With DFT (r2SCAN), we obtain for the H(i)–N(O) center in baddeleyite-type HfO2 (net charge +2, at the O lattice position having 3 Hf atoms 2.04 to 2.14 Å away) a Bader charge of O (one atom 2.8 Å from the defect's centre) of -1.36 e, a Bader charge of O (mean over 3 atoms 3.0 Å from the defect's centre) of -1.31 e, a Bader charge of Hf (one atom 3.2 Å from the defect's centre) of 2.65 e, a Bader charge of O (one atom 3.2 Å from the defect's centre) of -1.30 e, a Bader charge of Hf (one atom 3.3 Å from the defect's centre) of 2.65 e and a Bader charge of Hf (one atom 3.6 Å from the defect's centre) of 2.65 e.
With r²SCAN+rVV10, we obtain for the band of the antisymmetric deformation of CH3 bonded to Si (6 modes per cell) at the reacting site after the step O-H* + SiMe3Cl → O-SiMe3* + HCl on SiO2 (amorphous, surface OH: 4.1 nm⁻²) (A_cell = 1.5 nm²) (remark: not checked against measurements; one small patch, and a learned potential made the glass; the product may have lower forms) an infrared intensity (per cell, field normal to the surface) of 6.4 km/mol.